Task: estimate the PBE+D3(BJ) result for As substituting for Se (next to 3 Nb) in NbMoSe4 (space group P-6m2) (2.78% As).
Answer: DOS near EF (about ±0.4 eV) 0.378 states/eV per atom

Q: What does DFT (LDA) give for a neutral sulfur vacancy in a sheet of WSSe (36-atom cell) (remark: doubtful)?
A: The E_vac − E_CBM is 4.05 eV.

Q: What does DFT-PBE give for the NaAgClBr (112̄0) surface (space group No. 160) (8.3 Å film)?
A: The surface energy per unit area is 0.19 J/m^2.

Task: estimate the DFT-PBEsol result for the (010) surface of SnGe3Se2Te2 (space group Cm) (6.2 Å film).
Answer: E_vac − E_CBM 4.18 eV

Q: What does DFT-PBE give for the (11-20) surface of Ag3Al4 (space group R3m) (7.3 Å film)?
A: The vacuum work function is 3.96 eV.

Q: What does DFT-PBEsol give for tin replacing aluminum (site 2 of 2) in Al₄Zr₂C₅ (space group No. 166) (8.33% Sn)?
A: The DOS near EF (about ±0.4 eV) is 0.148 states/eV per atom.

Q: What does DFT (r2SCAN) give for a neutral germanium vacancy in ScAuGe (space group No. 186) (36-atom cell) (remark: doubtful)?
A: The DOS near EF (about ±0.4 eV) is 0.292 states/eV per atom.

Task: estimate the DFT-PBE result for a neutral cadmium vacancy in PtPdCd₂ (space group No. 12) (36-atom cell).
Answer: average outward movement of the atoms coordinating the defect site -0.075 Å and maximum atomic displacement in the host lattice 0.154 Å